Calculated properties

[LDA] hexagonal MoTaS2Se2 (space group P-6m2, hexagonal), Sb_Mo center, under -3% of biaxial strain in the (0001) plane (on the ordered crystal's own axes), 1 in 4 (remark: doubtful: it includes the strain energy of another functional's geometry): substitution energy = 5.78 eV
[PBE] rhombohedral SnSi4C5 (space group R3m, rhombohedral), Ge_Si center (site 4 of 4), 1 in 16: substitution energy = 1.21 eV
[MACE-MPA-0 (machine-learned potential)] tetragonal Al2AsP (space group P-4m2, tetragonal), Ge_Al center, 1 in 16: substitution energy = 1.28 eV
[PBEsol] tetragonal indium monotelluride (InTe) (space group I4/mcm, tetragonal), Br_Te center, 1 in 16 (remark: doubtful): substitution energy = -0.15 eV
[PET-OMAD-S (machine-learned potential)] hexagonal CuCaP (space group P63/mmc, hexagonal), Si_P center, 1 in 8: substitution energy = 1.66 eV
[PBEsol] Chevrel-phase InMo6Se8 (space group R-3, rhombohedral), B_Se center (3-fold site), 1 in 16: substitution energy = 2.95 eV
[MACE-MPA-0 (machine-learned potential)] α-gold monoselenide, S_Se center (site 1 of 2), 1 in 12 (remark: doubtful: it includes the strain energy of another functional's geometry): substitution energy = 0.05 eV
[LDA] trigonal Mo2SSeTe2 (space group P3m1, trigonal), Bi_Mo center (next to 6 Te), 1 in 8: substitution energy = 3.96 eV